Simulation summary

With r2SCAN+rVV10 on rev-vdW-DF2 geometries, we obtain for an ordered monolayer of the phosphonic acid C12H27O3P (R-PO(OH)2 → RPO3H* + ½ H2, R = dodecyl) on pristine Re(0001) (3.81 molecules per nm², 1 per cell) (remark: not checked against measurements) a reaction energy per molecule (from the uncoated surface and the gas, negative if favourable) of -3.42 eV and a work function of the uncoated surface of 5.18 eV. With r2SCAN+rVV10 on rev-vdW-DF2 geometries, we obtain for an ordered monolayer of the silanetriol C7H10O3Si (O-H* + R-Si(OH)3 → O-Si(OH)2R* + H2O, R = benzyl) on β-Si3N4(0001) terminated with 6.0 OH nm⁻² and 6.0 NH nm⁻² (4 molecules per nm², 2 per cell) (remark: not checked against measurements; the silanes aren't cross-linked; the uncoated surface has a lower, rebuilt form) a reaction energy per molecule (from the uncoated surface and the gas, negative if favourable) of -0.87 eV. Calculations on an ordered monolayer of the thiol C11H25NS (R-SH → RS* + H*, R = 11-aminoundecyl, H* on a surface anion) on bare (-111)-oriented monoclinic ZrO2 surface (2.25 molecules per nm², 1 per cell) with r2SCAN+rVV10 on rev-vdW-DF2 geometries (remark: not checked against measurements) yield a reaction energy per molecule (from the uncoated surface and the gas, negative if favourable) of -2.61 eV. With BEEF-vdW on rev-vdW-DF2 geometries, we obtain for an ordered monolayer of the thiol C6H5F9S (R-SH → RS* + ½ H2, R = 1H,1H,2H,2H-perfluorohexyl) on pristine Al(111) (3.63 molecules per nm², 1 per cell) (remark: not checked against measurements; a thicker slab binds a little more weakly) a reaction energy per molecule (from the uncoated surface and the gas, negative if favourable) of -1.55 eV. Calculations on an ordered monolayer of the carboxylic acid C9H18O2 (R-COOH → RCOO* + H*, R = octyl, H* on a surface anion) on clean AlN(10-10) (3.24 molecules per nm², 1 per cell) with r2SCAN+rVV10 on rev-vdW-DF2 geometries (remark: not checked against measurements) yield a reaction energy per molecule (from the uncoated surface and the gas, negative if favourable) of -5.40 eV. Calculations on an ordered monolayer of the carboxylic acid C12H22O2 (R-COOH → RCOO* + ½ H2, R = undec-10-enyl) on pristine Mo(110) (3.58 molecules per nm², 1 per cell) with r2SCAN+rVV10 on rev-vdW-DF2 geometries (remark: not checked against measurements; a carboxylate has bent over, and binds through its carbon too) yield a reaction energy per molecule (from the uncoated surface and the gas, negative if favourable) of -3.33 eV. With BEEF-vdW on rev-vdW-DF2 geometries, we obtain for an ordered monolayer of the amine C8H19N (R-NH2 → RNH2*, R = octyl) on clean rutile GeO2 (110) surface (3.74 molecules per nm², 2 per cell) (remark: not checked against measurements; sensitive to the slab's thickness) a reaction energy per molecule (from the uncoated surface and the gas, negative if favourable) of -1.57 eV. Calculations on an ordered monolayer of the carboxylic acid C12H24O2 (R-COOH → RCOO* + ½ H2, R = undecyl) on pristine Au(111) (3.92 molecules per nm², 2 per cell) with rev-vdW-DF2 (remark: not checked against measurements; without the herringbone reconstruction) yield a reaction energy per molecule (from the uncoated surface and the gas, negative if favourable) of -0.55 eV, a reaction energy per area (from the uncoated surface and the gas, negative if favourable) of -2.2 eV/nm² and a work function of the uncoated surface of 5.49 eV. Calculations on an ordered monolayer of the thiol C6H6S (R-SH → RS* + ½ H2, R = phenyl) on pristine Rh(111) (3.22 molecules per nm², 1 per cell) with BEEF-vdW on rev-vdW-DF2 geometries (remark: not checked against measurements) yield a reaction energy per molecule (from the uncoated surface and the gas, negative if favourable) of -1.38 eV and a work function of the uncoated surface of 5.37 eV. Calculations on an ordered monolayer of the thiol C7H8S (R-SH → RS* + H*, R = benzyl, H* on a surface anion) on bare rutile SnO2(110) (3.11 molecules per nm², 2 per cell) with r2SCAN+rVV10 on rev-vdW-DF2 geometries (remark: not checked against measurements; sensitive to the slab's thickness) yield a reaction energy per molecule (from the uncoated surface and the gas, negative if favourable) of -2.39 eV. With BEEF-vdW on rev-vdW-DF2 geometries, we obtain for an ordered monolayer of the carboxylic acid C11H5F17O2 (R-COOH → RCOO* + ½ H2, R = 1H,1H,2H,2H-perfluorodecyl) on bare Co(0001) (3.17 molecules per nm², 1 per cell) (remark: not checked against measurements) a reaction energy per molecule (from the uncoated surface and the gas, negative if favourable) of -1.58 eV and a work function of the uncoated surface of 5.14 eV. With BEEF-vdW on rev-vdW-DF2 geometries, we obtain for an ordered monolayer of the carboxylic acid C7HF5O2 (R-COOH → RCOO* + ½ H2, R = pentafluorophenyl) on pristine Ta(110) (3.26 molecules per nm², 2 per cell) (remark: not checked against measurements; a carboxylate has bent over, and binds through its carbon too) a reaction energy per molecule (from the uncoated surface and the gas, negative if favourable) of -3.57 eV.